{"formula": "Mn2MoTa3", "sg": "P4/mmm, tetragonal", "xc": "r2SCAN meta-GGA", "bulk modulus [GPa]": 243}
{"formula": "CaTl2Br8", "sg": "C2/m, monoclinic", "xc": "r²SCAN+rVV10", "mean Bader basin volume (Tl) [Å³]": 24.0, "mean Bader basin volume (Ca) [Å³]": 13.9, "mean Bader basin volume (Br) [Å³]": 39.4}
{"formula": "C6H6AgClN4O4", "sg": "P-1, triclinic", "xc": "r²SCAN+rVV10", "mean electron effective mass [m_e]": 2.60}
{"formula": "NpAsTe", "sg": "P21/m", "xc": "r²SCAN+rVV10", "resistivity times mean free path along worst axis [×10⁻¹⁶ Ω m²]": 160}
{"formula": "HgSr2O2Br2", "sg": "C2/m, monoclinic", "xc": "r2SCAN meta-GGA", "elastic constant (C44) [GPa]": 17.2, "elastic constant (C55) [GPa]": 16.0, "elastic constant (C66) [GPa]": 8.5, "elastic constant (C15) [GPa]": 1.7, "elastic constant (C25) [GPa]": -0.7, "elastic constant (C35) [GPa]": 1.6}
{"formula": "IrEu2LiO6", "sg": "P2_1/c, monoclinic", "xc": "r2SCAN meta-GGA", "field gradient Vzz (Li) [×10²¹ V/m²]": -0.06, "field gradient's asymmetry (Li)": 0.37, "quadrupole coupling size (Li) [MHz]": 0.057, "highest NQR line (Li) [MHz]": 0.029}
{"formula": "NiGeF6", "sg": "R-3, rhombohedral", "xc": "r²SCAN+U", "electron mass (in the ab plane) [m_e]": 7.0, "electron mass (along c) [m_e]": 29}
{"formula": "Ho", "sg": "Fm-3m", "xc": "r2SCAN meta-GGA", "remark": "metallic, and in good metals electrons carry most of the heat", "bulk over shear modulus": 1.85, "longitudinal sound speed [km/s]": 2.81, "transverse sound speed [km/s]": 1.57, "mean sound speed [km/s]": 1.75, "Debye temperature [K]": 166, "minimum lattice thermal conductivity [W/(m K)]": 0.34, "experimental value": "Ho (P63/mmc): longitudinal speed of sound 3.04 km/s (298 K), transverse speed of sound 1.729 km/s (293 K), Debye temperature 191 K"}
{"formula": "Cd5Rb2As4", "sg": "Cmcm, orthorhombic", "xc": "r²SCAN+rVV10", "energy above hull [meV/atom]": 0.0, "cohesive energy [eV/atom]": 2.27, "density [g/cm³]": 5.84}
{"formula": "Au3AgMg4Sr2", "sg": "P-4m2, tetragonal", "xc": "r2SCAN meta-GGA", "interband ε2 (3 eV)": 2.6, "interband ε2 (5 eV)": 4.0}
{"formula": "Sr2Cr2F10·H2O", "sg": "Cmce, orthorhombic", "xc": "r²SCAN+U", "mean field temperature [K]": 21, "Curie Weiss temperature [K]": -9.6, "magnon bandwidth [meV]": 3.6, "fastest magnon speed [km/s]": 2.1}
{"formula": "CaRh2B2", "sg": "Fddd", "xc": "r2SCAN meta-GGA", "resistivity times mean free path along worst axis [×10⁻¹⁶ Ω m²]": 67.2}
{"formula": "ZnB2H8", "sg": "I4_122, tetragonal", "xc": "r2SCAN meta-GGA", "distance to the next valence band [eV]": 0.69}
{"formula": "In3Au2La3", "sg": "P-62m, hexagonal", "xc": "r2SCAN meta-GGA", "width of hyperbolic range [eV]": 0.00, "mean interband ε2 from 800 to 2500 nm": 44}
{"formula": "CrTi4Sb2", "sg": "I4/mcm, tetragonal", "xc": "r2SCAN meta-GGA", "plasma frequency [eV]": 1.46, "rms Fermi velocity [×10⁵ m/s]": 2.42, "resistivity times mean free path [×10⁻¹⁶ Ω m²]": 61.2, "lowest plasma frequency [eV]": 0.88, "highest plasma frequency [eV]": 2.21, "resistivity times mean free path along best axis [×10⁻¹⁶ Ω m²]": 27.2}
{"formula": "Sc5CBi2Sb", "sg": "P4/mmm", "xc": "r2SCAN meta-GGA", "mean Bader basin volume (Sc) [Å³]": 12.3, "mean Bader basin volume (C) [Å³]": 16.7, "mean Bader basin volume (Bi) [Å³]": 40.9, "mean Bader basin volume (Sb) [Å³]": 45.2}
{"formula": "Ba2AgIn", "sg": "P21/m", "xc": "r2SCAN meta-GGA", "mean Bader charge (Ba) [e]": 1.12, "mean Bader charge (Ag) [e]": -1.02, "mean Bader charge (In) [e]": -1.21}
{"formula": "NH4CsF2", "sg": "Pnma, orthorhombic", "xc": "r2SCAN meta-GGA", "field gradient Vzz (Cs) [×10²¹ V/m²]": -4.19, "field gradient's asymmetry (Cs)": 0.10, "quadrupole coupling size (Cs) [MHz]": 0.348, "highest NQR line (Cs) [MHz]": 0.074, "field gradient Vzz (N) [×10²¹ V/m²]": 0.60, "field gradient's asymmetry (N)": 0.67}
{"formula": "EuFr2Br4", "sg": "I4/mmm, tetragonal", "xc": "r²SCAN+rVV10", "hole mass (in the ab plane) [m_e]": 16}
{"formula": "CsBeCrS3", "sg": "Cmcm", "xc": "r²SCAN shifted to the HSE06 gap", "calculated onset above band gap [eV]": 0.04, "onset of direct absorption at 10 per μm [eV]": 2.54, "direct absorption at 589 nm [per μm]": 0.00, "efficiency of an ideal solar cell 0.5 μm thick by direct absorption [%]": 13.3}
{"formula": "AuAg8F6", "sg": "P-3, trigonal", "xc": "r2SCAN meta-GGA", "states at the Fermi level per eV per atom of its element (Ag 4d)": 0.046, "states at the Fermi level per eV per atom of its element (Au 5d)": 0.014, "states at the Fermi level per eV per atom of its element (F 2p)": 0.053}
{"formula": "AlZnAgF6", "sg": "P-31c, trigonal", "xc": "r2SCAN meta-GGA", "electrons per atom (filled shells, F 2p)": 5.7, "band centre from the valence band top (filled shells, F 2p) [eV]": -4.55}
{"formula": "WLiFrO4", "sg": "I-4, tetragonal", "xc": "r²SCAN+U", "energy above hull [meV/atom]": 0.0, "density [g/cm³]": 5.30}
{"formula": "BaNaSbS3", "sg": "P2_1/c, monoclinic", "case": "121Sb Mössbauer parameters", "xc": "r²SCAN+rVV10", "isomer shift against InSb (Sb) [mm/s]": -2.75, "quadrupole coupling (Sb) [mm/s]": 11.28, "field gradient Vzz (Sb) [×10²¹ V/m²]": -25.7, "field gradient's asymmetry (Sb)": 0.17}